First-principles data

hydroxylated monoclinic HfO2(-111), with 2.3 terminal OH and 2.3 bridging OH per nm², Cl atom (bonded to Ta; Cl-Ta 2.33 Å) of intact adsorbed TaCl5, coverage 0.76 per nm² / PBEsol ΔSCF on r2SCAN+rVV10 geometries (remark: not checked against measurements; a bond of the surface opens) / core-level Cl 2p3/2 binding-energy shift relative to Cl bonded to Ta in gaseous TaCl<sub>5</sub>, a mean over 5 such atoms -2.33 eV